Calculations on La3GaC (Pm-3m, cubic) with PET-OMat-S (machine-learned potential) (remark: without LO-TO splitting) yield a highest zone-center phonon frequency of 129 cm-1.

With DFT-r2SCAN, we obtain for Al3P2As (P3m1, trigonal) (uniaxial strain ε = +1.5% along [1-100]) a calculated band gap of 1.6 eV.

With DFT-HSE06, we obtain for GaAlB3N5 (R3m) (+0.75% biaxial strain in the (0001) plane) a calculated smallest direct gap of 4.941 eV, an energy relative to the unstrained cell of 1.776 meV/atom and a mean in-plane stress, positive in tension of 4.803 GPa.

Calculations on TiNbCr4 (F-43m, cubic) with revTPSS yield a density of states within about 0.2 eV of the Fermi level of 0.643 states/eV per atom.

With MN12-L, we obtain for 6H-SiC a calculated smallest direct gap of 3.626 eV. Experimentally, SiC (cubic, F-43m) has a smallest direct gap of 6.0 eV (300 K).

With r²SCAN+D3(BJ)-ATM, we obtain for Sr2GeO4 (Ama2) (remark: without LO-TO splitting) a highest zone-center phonon frequency of 751 cm-1.

With DFT-HSE06, we obtain for GeHfO3 (P2_1/m, monoclinic) a calculated smallest direct gap of 3.604 eV.

Calculations on half-Heusler MgCuSb with DFT-r2SCAN (remark: without LO-TO splitting) yield a highest zone-center phonon frequency of 214 cm-1.